| compound | symmetry | system | method | remark | κ$_{ph}$ (T = 300 K, n$_{def}$ = 1 × 10¹⁷ cm⁻³) [W/m-K] | phononic thermal conductivity at 300 K with 1 × 10¹⁸ defects per cubic centimeter [W/m-K] | phonon contribution to the thermal conductivity at 300 K with 1 × 10¹⁹ defects per cm³ [W/m-K] | lattice thermal conductivity (LTC) with 1 × 10^20 defects/cm^3 at T = 300 K [W/m-K] |
|---|---|---|---|---|---|---|---|---|
| 4H-SiC | P63mc | Ag on C's site, 4H polytype, hexagonal (h) C site, charge +3, no free-carrier scattering, averaged over directions | PBEsol (partly with r2SCAN force constants) + T-matrix and Boltzmann transport | the same calculation in r2SCAN missed its lab check on dopants that give free carriers; the defect's scattering is probably a little low; from a small supercell, whose images affect the defect strongly | 421 | 402 | 327 | 142 |